- SrHOBr in P63mc: DFT-r2SCAN E_f -2.3 eV per atom